Simulation summary

DFT-r2SCAN gives an ordered alloy with Bi on 1 of 16 Ge sites in germanium (Fd3̄m) (cell formula Ge₁₅Bi, SG F4̄3m, charge 0, tensile axis [111], other σ_ij = 0) a length of the most stretched Ge–Ge bond at 11.2% tensile strain of 2.770 Å and a length of the most stretched Ge–Ge bond at 11.9% tensile strain of 2.789 Å.